Calculated properties

We ran r2SCAN+rVV10 on PaGeSe₃ in Pmc2₁ and found that its electron band mass is 2.90 m0.
When ordered Li₂Se₀.₅S₀.₅ in I4₁/amd is calculated with r2SCAN, the electron band mass is 0.39 m0.
When ScPaTiO₆ in P-31c is calculated with r2SCAN, the electron band mass is 3.20 m0.
We ran r2SCAN+rVV10 on K₂Na₃TlCl₆ in C2/m and found that its electron band mass is 1.00 m0.
We ran r2SCAN+rVV10 on CdTl2SnPo4 in I-42m and found that its electron band mass is 0.15 m0.
We ran r2SCAN on CaZrSi2O7 in C2 and found that its electron band mass is 3.60 m0.
When NbS₂F₂ in P-1 is calculated with r2SCAN+rVV10, the electron band mass is 2.80 m0.
When Cs₂Rb₂RuO₄ in C2/m is calculated with r2SCAN, the electron band mass is 9.60 m0.
We ran r2SCAN+rVV10 on Cd₄MnSe₅ in I-4 and found that its electron band mass is 0.15 m0.
When GdCrVO₆ in Cc is calculated with r2SCAN+U, the electron band mass is 8.30 m0.
When Na2CuMgCl5 in Cmc21 is calculated with r2SCAN, the electron band mass is 0.39 m0.
When β-BeCl₂ is calculated with r2SCAN, the electron band mass is 1.00 m0.
We ran r2SCAN on Cu₂MgV₂O₈ in C2/m and found that its electron band mass is 13.00 m0.
When Li₂CuNbS₄ in Pmn2₁ is calculated with r2SCAN, the electron band mass is 2.10 m0.
When Cs₂SbBr₆Cl in Fm-3m is calculated with r2SCAN+rVV10, the electron band mass is 0.24 m0.
When KMnCmWO₆ in P2₁ is calculated with r2SCAN+U, the electron band mass is 1.60 m0.